* SrAgAs in No. 194, neutral antisite As on the Ag sublattice, pure-element reservoirs, 24-atom supercell: DFT-LDA E_form 0.65 eV